La2CCl2 (space group P-3m1) | TM | hole mass (harmonic mean over directions) 2.092 m_e
WMoPtAl9 (space group #149) | MACE-MPA-0 (machine-learned potential) | energy of formation -0.3 eV/atom